Simulation summary

Compound  Space group  Case  Functional  Remark  Result
Au on Ta's site in amorphous Ta39Al14N47  -  mean over sites  r²SCAN  a learned potential made the glass  Bader charge on the Au atom -0.83 e; Bader volume of Au 21.9 Å^3; magnetic moment per Au atom 0 μ_B; nearest-neighbor distance of Au 2.23 Å
interstitial Au in amorphous Al2O3  -  charge state q = +3, lowest-energy site per supercell, averaged over supercells  r²SCAN  a learned potential made the glass  Bader charge on the Au atom 1.15 e; net spin magnetization 0.0 μ_B
TiB2  P6/mmm  Au_B  r²SCAN  -  Bader charge on Au -1.63 e; μ(Au) 0 μ_B; defect relaxation volume 19.1 Å^3; d_min(Au-B) 2.00 Å; d_min(Au-Ti) 2.52 Å
Ta2C  P-3m1  Au diffusing by the vacancy mechanism, on the Ta sublattice, in a pair with one Ta vacancy  r²SCAN  -  QTAIM (Bader) net atomic charge of Au at the saddle point -1.01 e; m_Au at the TS 0 μ_B; saddle-point relaxation volume -2.6 Å^3; shortest Au–C separation in the transition-state geometry 2.46 Å; shortest Au–Ta separation in the transition-state geometry 2.84 Å
an extra Au atom in amorphous TiB2  -  relaxed from the largest voids, mean over sites  r²SCAN  a learned potential made the glass  Bader charge of Au at rest -0.65 e; volume of the Bader basin of Au at its resting site 18.6 Å^3; on-site magnetic moment of gold in its relaxed configuration 0 μ_B; nearest-neighbor distance of Au in the relaxed structure 2.22 Å
substitutional Au on the W site in amorphous Ta40W35Si25  -  unweighted average over sites  r²SCAN  a learned potential made the glass  Bader charge on the Au atom -1.31 e; Bader volume of Au 20.1 Å^3; magnetic moment per Au atom 0 μ_B; nearest-neighbor distance of Au 2.47 Å
interstitial Au in amorphous Si2N2O  -  charge state 0, averaged over cells  r²SCAN  a learned potential made the glass; charge or spin leaves the guest in some cells  Bader charge of Au in the initial state of the migration -0.39 e; N↑ − N↓ in the initial state of migration 1 μ_B; closest-atom distance from Au at the starting site for migration 2.19 Å; distortion energy of the amorphous matrix in the initial state of migration 2.53 eV
TiSi2  Cmcm  Au diffusing by the vacancy mechanism, Si-site substitution plus Si vacancy, a < c < b cell convention  r²SCAN  -  Bader charge on Au in the most stable configuration -1.18 e; μ(Au) in the lowest-energy state 0 μ_B; defect-induced volume change upon relaxation, lowest-energy state 2.6 Å^3; d_min(Au-Si) in the lowest-energy configuration 2.52 Å; d_min(Au-Ti) in the lowest-energy configuration 2.74 Å